{"compound": "Hf₅C₄N(100)", "space_group": "C2/m, monoclinic", "system": "4.7 Å film", "method": "r2SCAN+D3(BJ)", "D(E) averaged from about 0.2 eV below to about 0.2 eV above EF [states/eV per atom]": 0.830}
{"compound": "CaScHf₂N₄(110)", "space_group": "Imma, orthorhombic", "system": "6.9 Å film", "method": "PET-MAD-S 1.6 (machine-learned potential)", "surface energy per unit area [J m⁻²]": 1.32}